r2SCAN meta-GGA gives Al3AuSr2Zn4 (space group P-4m2) (remark: metallic, and in good metals electrons carry most of the heat) a K/μ of 2.61, a longitudinal speed of sound of 4.01 km/s, a transverse speed of sound of 2.02 km/s, a Debye-averaged speed of sound of 2.26 km/s, a Debye temperature θD of 245 K and a minimum phonon thermal conductivity of 0.59 W m⁻¹ K⁻¹.